DFT results

Sr2BiAs2 in P4/mbm | r2SCAN+rVV10 | nearest neighbours (Sr–As): 3.07 Å | nearest neighbours (Bi–As): 3.08 Å
C8H5CuN2O2 in P21/c, #14 | r2SCAN+rVV10 | shear modulus: 8.8 GPa | Young's modulus: 23.0 GPa | Poisson ratio: 0.32 | density: 2.23 g/cm³ | hydrostatic bulk modulus: 18.9 GPa | universal anisotropy index: 2.4
NbFe4Ru in F-43m, #216 | r2SCAN | plasma frequency: 3.32 eV | rms Fermi velocity: 2.72 ×10⁵ m/s | resistivity times mean free path: 13.4 ×10⁻¹⁶ Ω m² | spin polarisation of current: 13 %
CuAg2In4 in C2/m, #12 | r2SCAN | reflectance (450 nm): 80 % | reflectance (550 nm): 80 % | reflectance (633 nm): 80 % | reflectance (650 nm): 80 %
YSc2Cu3 in P4/mmm, #123 | r2SCAN | interband ε2 (3 eV): 7.7 | interband ε2 (5 eV): 8.5
K3OsN3 in Cmcm | r2SCAN | electrons per atom (filled shells, K 3p): 6.0 | band centre from the valence band top (filled shells, K 3p): -13.09 eV | electrons per atom (filled shells, Os 5d): 5.4 | band centre from the valence band top (filled shells, Os 5d): -3.38 eV | electrons per atom (filled shells, N 2p): 4.1 | band centre from the valence band top (filled shells, N 2p): -1.80 eV
CuNi2(PO4)2 in P21/c, #14 | r2SCAN+U | quadrupole coupling size (Ni): 21.2 MHz | highest NQR line (Ni): 10.8 MHz | field gradient Vzz (P): -2.03 ×10²¹ V/m² | field gradient's asymmetry (P): 0.38
Tl2PuI2Br4 in C2/m | r2SCAN+U | mean Bader charge (Tl): 0.73 e | mean Bader charge (Pu): 2.01 e | mean Bader charge (I): -0.52 e | mean Bader charge (Br): -0.61 e
Tl2SnTe5 in I4/mcm, #140 | r2SCAN+rVV10 | volume: 33.4 Å³/atom
LiCd2AlTe4 in I-4, #82 | r2SCAN+rVV10 | bulk modulus: 37 GPa
CuTe2I in P21/c, #14 | r2SCAN+rVV10 | quadrupole coupling size (I): 272 MHz | highest NQR line (I): 73.8 MHz
phosgenite (Pb2(CO3)Cl2) | r2SCAN | electron mass (in the ab plane): 0.55 m_e | electron mass (along c): 0.61 m_e